{"formula": "amorphous InGaZnO4", "case": "O atom (neighbours Ga at 1.82 Å (which has 3 O), Ga at 1.96 Å (5 O), In at 2.14 Å (6 O); 3.2 Å from the defect) at an O vacancy (charge +1; the missing O was bonded to 2 In and 1 Ga; nearest metals Ga at 1.9 Å, In at 2.1 Å, In at 3.0 Å, Ga at 3.7 Å and Ga at 3.7 Å)", "xc": "LAK on r2SCAN geometries", "remark": "a learned potential made the glass; it may ionize in a larger cell; this form is never the stable one in HSE06", "site-projected s spin magnetisation (PAW sphere) [electrons]": 0.004, "p-projected spin density integrated over the atomic PAW sphere [electrons]": 0.038}